Calculations on orthorhombic TiTaAl4 in F222 with PBE yield a density of states within about 0.2 eV of the Fermi energy of 1.048 states/eV per atom, a degree of spin polarisation around EF of 7.56 % and a highest spin moment of any atom of 0.266 μ_B.
Calculations on L12 Pd3Au (+2% biaxial strain in the (110) plane, other dimensions held) with PBEsol yield a density of states within about 0.2 eV of the Fermi energy of 1.306 states/eV per atom, an E_strained − E_unstrained of 15.63 meV atom⁻¹ and a mean in-plane normal stress in the tension-positive convention of 7.651 GPa.
Calculations on β-gold monoselenide (started as C2/m (form 1)) with PBE yield a density of states within about 0.2 eV of the Fermi energy of 0.186 states/eV per atom.
Calculations on an atomically thin sheet of NbWS4 (+2% biaxial strain in its plane) with LDA yield a density of states within about 0.2 eV of the Fermi energy of 0.422 states/eV per atom, an E_strained − E_unstrained of 12.18 meV atom⁻¹ and an average in-plane stress (tensile positive) of 3.124 N/m.